Computed values

Calculations on interstitial Mo in monoclinic HfO2 (P21/c) (charge +2, spin 1, about Ci symmetry, nucleus: O with 1 Mo at 2.05 Å and 3 Hf at 2.16 to 2.20 Å, 2.05 Å from the atom with the most spin, mean of 2 alike) with HSE06 (remark: the ground state is unsure) yield a smallest-magnitude principal value of the ¹⁷O hyperfine tensor of -3.56 MHz, an intermediate-magnitude principal value of the ¹⁷O hyperfine tensor of 5.21 MHz, a largest-magnitude principal value of the ¹⁷O hyperfine tensor of -6.94 MHz and a core-polarization contribution to the ¹⁷O isotropic hyperfine coupling constant of 4.13 MHz.

Calculations on B<sub>Si</sub>–F<sub>O</sub> in quartz (SiO<sub>2</sub>) (P3<sub>2</sub>21) (charge -1, spin 1/2, about C1 symmetry, nucleus: O with 2 Si at 1.60 to 1.65 Å, 1.65 Å from the atom with the most spin, the higher in isotropic coupling's size of 2 such) with HSE06 (remark: this charge is never the stable one) yield a smallest-magnitude principal value of the ¹⁷O hyperfine tensor of -55.5 MHz, an intermediate-magnitude principal value of the ¹⁷O hyperfine tensor of -55.7 MHz, a largest-magnitude principal value of the ¹⁷O hyperfine tensor of -72.0 MHz and a core-polarization contribution to the ¹⁷O isotropic hyperfine coupling constant of 3.07 MHz.